Computed values

DFT (r2SCAN) run on cubic V3Ti in #225, (331) surface plane finished: electron work function = 3.9 eV